Simulation summary

According to r²SCAN+rVV10, the reaction WF6 → WF5* + F* at a full inhibitor layer of bis(dimethylamino)dimethylsilane (bound by SiMe2(NMe2)2 → SiC4H12N* + C2H6N*; 1.3 per nm²) on clean W(110) (1.48 nm² periodic slab model) (remark: not checked against measurements; other bonds change too; the inhibitors move aside, over an unknown barrier) has an E(adsorbed products) − E(separated reactants) of -3.75 eV.
According to ωB97M-V//r²SCAN+rVV10, the reaction O-H* + Hf(NMe2)4 → O-Hf(NMe2)3* + HNMe2 (Hf(NMe2)4 = tetrakis(dimethylamido)hafnium) at a full inhibitor layer of butanoic acid (bound by nPrCOOH + OH* → C4H7O2* + H2O; 5.0 per nm²), less one molecule per cell, on a-HfO$_{2}$ with a surface OH coverage of 6.7 per nm² (1.19 nm² periodic slab model) (remark: not checked against measurements; a surface atom is drawn up, over an unknown barrier; one patch of a glass that a learned potential made) has an E(adsorbed products) − E(separated reactants) of -1.03 eV and a ΔE, separated reactants → separated products of -0.36 eV.
At the rev-vdW-DF2//r²SCAN+rVV10 level, the reaction [C8H17O3P]H* + HfCl4 → [C8H17O3P]HfCl3* + HCl at a full inhibitor layer of octylphosphonic acid (bound by OctPO3H2 + NH2* → PC8H18O3* + NH3; 4.3 per nm²) on amorphous Si3N4 with 4.3 NH2 and 4.3 NH per nm² (1.16 nm² cell) (remark: not checked against measurements; a chelated product may be lower; its edge-sharing tetrahedra may be unusually reactive; one patch of a glass that a learned potential made; the slab has a lower form) shows a ΔE, separated reactants → separated products of 0.93 eV.
According to rev-vdW-DF2//r²SCAN+rVV10, the reaction Ru(EtCp)2 → C14H17Ru* + H* (by C-H scission; Ru(EtCp)2 = bis(ethylcyclopentadienyl)ruthenium) at a full inhibitor layer of 1,2,4-triazole (bound by triazole → C2H2N3* + ½ H2; 5.4 per nm²), less one molecule per cell, on bare Cu(111) (1.48 nm² cell) (remark: not checked against measurements; the inhibitors move aside, over an unknown barrier) has an E(adsorbed products) − E(separated reactants) of 1.20 eV.